{"formula": "dried amorphous SiO2, with strained, exposed Si and 1.4 free OH per nm²", "case": "Si atom (bonded to 3 C and N) of intact adsorbed SiMe3(NEt2), coverage 0.69 per nm²", "xc": "HSE06 ΔSCF on r2SCAN+rVV10 geometries", "remark": "its lab check passed, but had no case like this; one small patch, and a learned potential made the glass; the surface is metastable, as it has a lower form", "core-level Si 2p3/2 binding energy (from the vacuum level of the adsorbate-free surface, calibrated to one measured line) [eV]": 107.26, "core-level Si 2p3/2 binding-energy shift (relative to the substrate's own line) [eV]": -1.59}